{"compound": "Al3Cu2Y", "space_group": "P6/mmm", "method": "r2SCAN meta-GGA", "root-mean-square Fermi velocity [10⁵ m/s]": 7.51}
{"compound": "AlCoTa", "space_group": "Imma", "method": "r2SCAN meta-GGA", "root-mean-square Fermi velocity [10⁵ m/s]": 3.27, "plasma frequency along a [eV]": 3.48, "plasma frequency along b [eV]": 3.29, "plasma frequency along c [eV]": 3.38}
{"compound": "Co3Fe4Pt", "space_group": "R-3m", "method": "r2SCAN meta-GGA", "root-mean-square Fermi velocity [10⁵ m/s]": 4.82, "plasma frequency along a [eV]": 6.36, "plasma frequency along b [eV]": 6.36, "plasma frequency along c [eV]": 6.40}
{"compound": "LaAl4", "space_group": "I4/mmm", "method": "r2SCAN meta-GGA", "root-mean-square Fermi velocity [10⁵ m/s]": 6.34, "plasma frequency along a [eV]": 4.89, "plasma frequency along b [eV]": 4.89, "plasma frequency along c [eV]": 5.29}
{"compound": "Co2Si2Y", "space_group": "I4/mmm", "method": "r2SCAN meta-GGA", "root-mean-square Fermi velocity [10⁵ m/s]": 4.68, "plasma frequency along a [eV]": 3.47, "plasma frequency along b [eV]": 3.47, "plasma frequency along c [eV]": 5.08}
{"compound": "beta1-Cu3Al", "space_group": "Fm-3m", "method": "r2SCAN meta-GGA", "root-mean-square Fermi velocity [10⁵ m/s]": 12.46, "plasma frequency along a [eV]": 9.25, "plasma frequency along b [eV]": 9.25, "plasma frequency along c [eV]": 9.25}
{"compound": "Heusler Co2MnSi", "space_group": "Fm-3m", "method": "r2SCAN meta-GGA", "root-mean-square Fermi velocity [10⁵ m/s]": 6.01, "plasma frequency along a [eV]": 4.86, "plasma frequency along b [eV]": 4.86, "plasma frequency along c [eV]": 4.86}
{"compound": "TiNiAl", "space_group": "Imma", "method": "r2SCAN meta-GGA", "root-mean-square Fermi velocity [10⁵ m/s]": 3.29}
{"compound": "Co3GaGe2", "space_group": "P6/mmm", "method": "r2SCAN meta-GGA", "root-mean-square Fermi velocity [10⁵ m/s]": 3.96, "plasma frequency along a [eV]": 2.10, "plasma frequency along b [eV]": 2.10, "plasma frequency along c [eV]": 4.66}
{"compound": "Co2HfSi2", "space_group": "Pbcm", "method": "r2SCAN meta-GGA", "root-mean-square Fermi velocity [10⁵ m/s]": 2.75, "plasma frequency along a [eV]": 2.55, "plasma frequency along b [eV]": 3.24, "plasma frequency along c [eV]": 2.47}
{"compound": "HfMoSi", "space_group": "Pnma", "method": "r2SCAN meta-GGA", "root-mean-square Fermi velocity [10⁵ m/s]": 3.83, "plasma frequency along a [eV]": 3.22, "plasma frequency along b [eV]": 2.77, "plasma frequency along c [eV]": 3.12}
{"compound": "Ni7Si", "space_group": "Fm-3m", "method": "r2SCAN meta-GGA", "root-mean-square Fermi velocity [10⁵ m/s]": 2.73, "plasma frequency along a [eV]": 4.07, "plasma frequency along b [eV]": 4.07, "plasma frequency along c [eV]": 4.07}
{"compound": "ordered HfGa0.5Al0.5", "space_group": "P2_1/c", "method": "r2SCAN meta-GGA", "root-mean-square Fermi velocity [10⁵ m/s]": 3.61, "plasma frequency along a [eV]": 2.94, "plasma frequency along b [eV]": 2.94, "plasma frequency along c [eV]": 2.28}
{"compound": "Ni25Y4Zr", "space_group": "Cmmm", "method": "r2SCAN meta-GGA", "root-mean-square Fermi velocity [10⁵ m/s]": 2.99, "plasma frequency along a [eV]": 3.62, "plasma frequency along b [eV]": 3.04, "plasma frequency along c [eV]": 4.06}
{"compound": "Ni5Ge", "space_group": "Cmme", "method": "r2SCAN meta-GGA", "root-mean-square Fermi velocity [10⁵ m/s]": 1.67, "plasma frequency along a [eV]": 2.60, "plasma frequency along b [eV]": 2.97, "plasma frequency along c [eV]": 1.98}
{"compound": "AlMn2", "space_group": "I4/mmm", "method": "r2SCAN meta-GGA", "root-mean-square Fermi velocity [10⁵ m/s]": 3.30, "plasma frequency along a [eV]": 2.82, "plasma frequency along b [eV]": 2.82, "plasma frequency along c [eV]": 5.84}